First-principles data

When Mn at the Σ7 (111) twist grain boundary in fcc Cu (substitutional (Cu replaced), solute loading 0.86 atoms per nm²) is calculated with LDA + Landauer transport (remark: the same calculation in r2SCAN missed its lab check on pure metals' clean boundaries; the solute changed the boundary's structure; the functionals differ widely on the added resistance; what a magnetic solute adds depends strongly on the functional; may not be converged), the segregation-induced change in GB specific resistance is 0.027 fΩ m², the resistance–area product (RA) is 0.131 fΩ m², the 1 − T̄ (T̄ = mean electron transmission probability) is 12.7 % and the G/A (Landauer) is 0.9742 ×10¹⁵ S/m².

When tin at the Σ5 [001](310) symmetrical tilt grain boundary in fcc rhodium (substitutional (Rh replaced), solute loading 1.09 atoms per nm²) is calculated with LAK + Landauer transport (remark: the same calculation in r2SCAN missed its lab check on pure metals' clean boundaries; may not be converged), the segregation-induced change in GB specific resistance is 0.013 fΩ m², the resistance–area product (RA) is 0.516 fΩ m², the 1 − T̄ (T̄ = mean electron transmission probability) is 55.1 % and the G/A (Landauer) is 1.069 ×10¹⁵ S/m².

When interstitial F at the Σ3 (112)[1-10] symmetric tilt grain boundary in fluorite CoSi2 (2.89 solute atoms per nm²) is calculated with r²SCAN + Landauer transport (remark: this method missed its lab check on pure metals' clean boundaries; may not be converged), the segregation-induced change in GB specific resistance is 1.18 fΩ m², the resistance–area product (RA) is 2.89 fΩ m², the 1 − T̄ (T̄ = mean electron transmission probability) is 70.1 % and the G/A (Landauer) is 0.2427 ×10¹⁵ S/m².

When Ag_Ni at the Σ5(310)[001] STGB in NiAl (CsCl structure) (solute coverage 3.86 atoms/nm²) is calculated with PBEsol + Landauer transport (remark: the same calculation in r2SCAN missed its lab check on pure metals' clean boundaries; may not be converged), the segregation-induced change in GB specific resistance is 0.125 fΩ m², the resistance–area product (RA) is 0.681 fΩ m², the 1 − T̄ (T̄ = mean electron transmission probability) is 40.6 % and the G/A (Landauer) is 0.5971 ×10¹⁵ S/m².

We ran r²SCAN + Landauer transport on the P-decorated (11-24)[1-100] symmetric tilt grain boundary in hcp Ru (interstitial solute, areal density 3.1 nm⁻²) (remark: this method missed its lab check on pure metals' clean boundaries; may not be converged) and found that its segregation-induced change in GB specific resistance is -0.102 fΩ m², its resistance–area product (RA) is 0.641 fΩ m², its 1 − T̄ (T̄ = mean electron transmission probability) is 53.0 % and its G/A (Landauer) is 0.8274 ×10¹⁵ S/m².

We ran PBEsol + Landauer transport on fluorine at the Σ5 [001](210) symmetrical tilt grain boundary in fcc iridium (substitutional (Ir replaced), solute loading 1.21 atoms per nm²) (remark: the same calculation in r2SCAN missed its lab check on pure metals' clean boundaries; may not be converged) and found that its segregation-induced change in GB specific resistance is 0.145 fΩ m², its resistance–area product (RA) is 0.595 fΩ m², its 1 − T̄ (T̄ = mean electron transmission probability) is 55.1 % and its G/A (Landauer) is 0.9265 ×10¹⁵ S/m².

We ran PBEsol + Landauer transport on W at the Σ5 (310)[001] symmetric tilt grain boundary in bcc Mo (substitutional (Mo replaced), solute loading 3.19 atoms per nm²) (remark: the same calculation in r2SCAN missed its lab check on pure metals' clean boundaries; the solute hardly binds there; the solute's site lies off the boundary plane; may not be converged) and found that its segregation-induced change in GB specific resistance is 0.010 fΩ m², its resistance–area product (RA) is 0.648 fΩ m², its 1 − T̄ (T̄ = mean electron transmission probability) is 45.1 % and its G/A (Landauer) is 0.6957 ×10¹⁵ S/m².

We ran PBEsol + Landauer transport on W_Ru at the Σ5(310)[001] STGB in RuAl (CsCl structure) (solute coverage 3.55 atoms/nm²) (remark: the same calculation in r2SCAN missed its lab check on pure metals' clean boundaries; may not be converged) and found that its segregation-induced change in GB specific resistance is 1 fΩ m², its resistance–area product (RA) is 3.25 fΩ m², its 1 − T̄ (T̄ = mean electron transmission probability) is 81.0 % and its G/A (Landauer) is 0.2494 ×10¹⁵ S/m².